{"formula": "a 2-atom Ta cluster on bare β-Si3N4(0001)", "case": "lowest flat-lying form", "xc": "r²SCAN+rVV10", "remark": "the surface is metastable, as it has a lower form; the flat form isn't level", "closest Ta···Ta contact within the cluster [angstrom]": 2.54, "d_min to surface N [angstrom]": 1.94, "q_B(cluster) [e]": 2.28, "cluster net spin magnetic moment from Hirshfeld analysis [μB]": 0.0, "adhesion energy relative to the free cluster frozen in its supported geometry (positive = bound) [eV]": 12.01}